DFT results

1. IrAl3 (space group P6_3/mmc): r²SCAN+rVV10 D(E) averaged from about 0.4 eV below to about 0.4 eV above E_F 0.192 states/eV per atom
2. Si5Ge4Sn (space group C2): GGA-PBEsol calculated largest energy gap near the Fermi level 0.318 eV, calculated E_gap (HOMO-LUMO) 0.318 eV
3. In2PSb (space group P3m1), neutral indium on the phosphorus site (site 2 of 3), relative to the pure elements, supercell of 36 atoms: PET-OMat-S+D3(BJ) (machine-learned potential) formation energy E_f 1.56 eV
4. SnAu2SbBi2 (space group Cm): vdW-DF3-opt2 D(E) averaged from about 0.4 eV below to about 0.4 eV above E_F 0.364 states/eV per atom
5. Y2PdGa (space group P4/mmm): HISS calculated E_g 0.00 eV
6. HgZnS2 (space group Pmc2_1): DSH calculated largest energy gap near the Fermi level 2.021 eV, calculated E_gap (HOMO-LUMO) 2.021 eV
7. FeAg6Cu2 (space group Fmmm): MACE-MPA-0 (machine-learned potential) E_f 0.18 eV per atom
8. TaIr5 (space group Cmmm), neutral Ir vacancy (site 2 of 3), 36-atom cell: N12 D(E) averaged from about 0.4 eV below to about 0.4 eV above E_F 0.756 states/eV per atom
9. MgV2O5 (space group Cmcm), tungsten on the vanadium site, substituted fraction x = 1/12: r²SCAN largest local magnetic moment (spin contribution) 0.870 μ_B
10. RhPd5 (space group P4/mmm), (110) slab, 5.8 Å slab: r²SCAN+D3(BJ)-ATM surface energy per unit area 2.10 J/m^2
11. TaIr8Al27 (space group Cm), closely spaced dopants: r²SCAN+SOC D(E) averaged from about 0.4 eV below to about 0.4 eV above E_F 0.151 states/eV per atom
12. Ba3Au9Sn2 (space group C2/m), neutral barium monovacancy (18-fold site), supercell of 28 atoms: r²SCAN+SOC D(E) averaged from about 0.4 eV below to about 0.4 eV above E_F 0.369 states/eV per atom
13. Fe2PtNi (space group R-3m), (10-10) surface, 5.3 Å film: GGA-PBEsol ⟨d_NN⟩ 2.443 Å, separation of the film's two opposite outermost atomic planes 4.663 Å, shortest interatomic contact 2.359 Å
14. CaRu2O6 (space group P-31m), (11-20) slab, 5.2 Å slab: r²SCAN CBM depth below vacuum 4.49 eV
15. antiperovskite Rb3AuO, neutral interstitial hydrogen, relative to the pure elements, supercell of 40 atoms: MACE-MPA-0 (machine-learned potential) formation energy E_f 0.48 eV
16. Ga4NPAs2 (space group P-4m2), neutral native nitrogen interstitial, supercell of 32 atoms: r²SCAN maximum change in position of a host atom 0.648 Å
17. Zr2TiAu (space group P4/mmm), (110) slab, 8.8 Å slab: r²SCAN E_vac − E_F 3.92 eV
18. TiSi3C4 (space group P3m1), tantalum on the titanium site (site 2 of 2), x_Ta = 12.5%: GGA-PBEsol total spin magnetic moment of the cell 0.989 μ_B, largest local magnetic moment (spin contribution) 0.096 μ_B
19. Mg3Zn5O8 (space group R3m), antimony on the magnesium site (site 3 of 3), substituted fraction x = 1/9: r²SCAN energy of substitution 6.46 eV
20. Gd2CoAl4Ge2 (space group I4/mmm), (100) surface, 4.1 Å film: HSE calculated E_g 0.00 eV
21. Ta2CN (space group P-6m2), (11-20) slab, 4.5 Å slab: LDA (remark: doubtful: it includes the strain energy of another functional's geometry) surface energy per unit area 3.47 J/m^2
22. TaNbW2C3 (space group R3m), silicon on the carbon site (site 3 of 3), substituted fraction x = 1/12: r²SCAN+SOC (remark: doubtful: it includes the strain energy of another functional's geometry) energy of substitution 3.14 eV
23. LaLuO3 (space group P3m1), (11-20) slab, 5.6 Å slab: SCAN (remark: doubtful: it includes the strain energy of another functional's geometry) surface energy per unit area 1.32 J/m^2
24. InSnSb (space group R3m): PET-MAD-S 1.6 (machine-learned potential) E_f 0.03 eV per atom